PBEsol predicts that diffusion of the pair of substitutional Sb and a vacancy on Si sites along the (103)[010] symmetric tilt grain boundary in C11b WSi2 (remark: not checked against measurements) has a defect formation energy at the boundary minus that of the same defect in bulk WSi₂ of -1.07 eV.